Computed values

Na2Ni2PdSe4 (C2/m, #12) was studied in r²SCAN, where its electron band mass equals 0.48 m_e.

In2Ga2AlAs5 (I-4m2, #119) was studied in SCAN+rVV10, where its electron band mass equals 0.04 m_e.